Calculated properties

Task: estimate the r2SCAN meta-GGA result for SrPbZrHfO6 [I-4].
Answer: calculated smallest direct gap 3.880 eV

Q: What does rSCAN give for a sheet of WSSe (-1.5% in-plane biaxial strain)?
A: The calculated smallest direct gap is 2.019 eV.

Task: estimate the GGA-PBEsol result for Ge2Bi2Te5 [Cm, #8] (+2% biaxial strain parallel to (010)).
Answer: longest distance from Te to its first shell of neighbours 3.373 Å and strain normal to the (010) plane -0.202 %

Task: estimate the PW91 result for orthorhombic TiNiSi.
Answer: density of states within about 0.4 eV of the Fermi level 0.531 states/eV per atom